DFT results

Calculations on Sr₂SnSe₅ [P2₁2₁2] with HSEsol yield an enthalpy of formation of -1.3 eV per atom.
Calculations on ilmenite NiTiO3 [R-3] with r2SCAN+rVV10 yield a cohesive energy E_coh of 6.20 eV per atom.
With PBE+U, we obtain for cubic perovskite KMnF3 [Pm-3m] an isotropic shear modulus of 27.2 GPa, an effective isotropic Young modulus Y of 70.6 GPa, an isotropic Poisson's ratio of 0.298, an elastic stiffness c11 of 105 GPa, an elastic stiffness c12 of 34.7 GPa and an elastic stiffness c13 of 34.7 GPa. Experimentally, it has a shear modulus of 30.96 GPa (perovskite, single crystal, 298 K, Hill average of single-crystal constants, ultrasonic pulse), a Poisson's ratio of 0.294 (perovskite, single crystal, 298 K, Hill average of single-crystal constants, ultrasonic pulse), a C11 of 115.3 GPa (perovskite, 293 K, sound velocity) and a C12 of 39.7 GPa (perovskite, 293 K, sound velocity).
With vdW-DF2, we obtain for monoclinic molybdenum dioxide [P2₁/c] an enthalpy of formation of -2.3 eV per atom. Experimentally, it has a formation enthalpy of -588.7 kJ/mol (298 K).